DFT results

## monoclinic Se6Si2Sn (C2/c, no. 15)
HSE06 results
calculated E_gap: 2.17 eV

## tetragonal intermetallic Pd2AuCu3 (P4/mmm, no. 123), (1 1 0) surface plane, film thickness 6.4 Å
HSE06 results
calculated E_gap: 0.00 eV